Calculated properties

amorphous InGaZn4O7 with an amorphous Al2O3 overlayer, O atom (bonded to 1 H at 0.96 Å, 1 Zn at 2.00 Å and 1 In at 2.29 Å; bonded to the added H; 6.0 Å into the amorphous InGaZn4O7 from the interface) at Sn on Zn's site with added H (charge +3; 6.2 Å into the amorphous InGaZn4O7 from the interface) in a stack | PBEsol ΔSCF on HSE06 geometries (remark: atoms' shifts narrowly missed their lab check; one small model of the interface; includes a wider rearrangement of the stack) | O 1s binding energy shift with respect to the same atom without the defect 2.63 eV | initial-state component of the O 1s CLS vs. the same atom in the defect-free cell 1.87 eV | final-state (screening) contribution to the O 1s binding energy shift relative to the same atom in the defect-free structure 0.76 eV
amorphous Ta2O5 with a surface OH density of 4.7 nm⁻², Ta atom (in C6H18N3Ta; bonded to 3 N, and to 2 O of the surface) of the adsorbed product of the step O-H* + O-Ta(NMe2)4* → (O)2Ta(NMe2)3* + HNMe2 (earlier: Ta(NMe2)5 binds at O-H and loses NMe2 as HNMe2), adsorbate coverage of 0.79 per nm² | r2SCAN ΔSCF on r2SCAN+rVV10 geometries (remark: not checked against measurements; one small patch, and a learned potential made the glass; the surface is metastable, as it has a lower form; the product may have lower forms; less sure for a transition metal in a compound) | Ta 4f7/2 CLS relative to Ta with 5 N neighbors in gaseous Ta(N(CH3)2)5 0.91 eV | initial-state part of the Ta 4f7/2 shift (relative to Ta bonded to 5 N in gaseous Ta(NMe2)5) 1.59 eV | final-state (screening) part of the Ta 4f7/2 shift (relative to Ta bonded to 5 N in gaseous Ta(NMe2)5) -0.68 eV